When an O atom (bonded to C and Hf; one of 4 alike) of intact adsorbed Hf(OEt)4 on a-SiO$_{2}$ with OH coverage of 4.1 nm⁻² (θ = 0.34 nm⁻²) is calculated with HSE06 ΔSCF on r²SCAN+rVV10 geometries (remark: its lab check passed, but had no case like this; one small patch, and a learned potential made the glass; the surface is metastable, as it has a lower form; at best metastable, as a reacted form is lower), the binding energy E$_{b}$ of the oxygen 1s level with respect to the vacuum level of the surface without adsorbates (calibrated to one measured line) is 536.72 eV and the binding energy offset of the oxygen 1s photoemission peak from the substrate's own peak is -1.45 eV.

When an O atom (in C4H10AlO4; bonded to C and Al; accepting 2 H bonds from O) of the adsorbed product of the step O-AlMe(OiPr)* + O3 → O-AlMe(OCMe2-OOOH)* (earlier: AlMe2(OiPr) monomer binds at O-H and loses Me as CH4) on hydroxylated α-Al$_{2}$O$_{3}$(0001) termination with 15.3 μ-OH/nm² (θ = 0.73 nm⁻²) is calculated with r²SCAN ΔSCF on r²SCAN+rVV10 geometries (remark: its lab check passed, but had no case like this; the product may have lower forms), the binding energy E$_{b}$ of the oxygen 1s level with respect to the vacuum level of the surface without adsorbates (calibrated to one measured line) is 535.30 eV, the binding energy offset of the oxygen 1s photoemission peak from the substrate's own peak is 1.06 eV, the initial-state part of BE(O 1s) − BE(substrate O 1s) is 0.69 eV and the ΔBE_final(O 1s) vs. substrate peak is 0.37 eV.

We ran PBEsol ΔSCF on r²SCAN+rVV10 geometries on a surface O atom (bonded to H and 2 Hf; accepting an H bond from O; 0.2 Å below the adsorbate-free surface's top heavy atom) beside reacted HF (split into F (on Hf) and H (on O)) on hydroxylated monoclinic HfO2(001), with 7.6 bridging OH per nm² (coverage 0.95 per nm²) (remark: its lab check passed, but had no case like this; other products may be lower) and found that its binding energy E$_{b}$ of the oxygen 1s level with respect to the vacuum level of the surface without adsorbates (calibrated to one measured line) is 537.21 eV and its binding energy offset of the oxygen 1s photoemission peak from the substrate's own peak is 1.81 eV.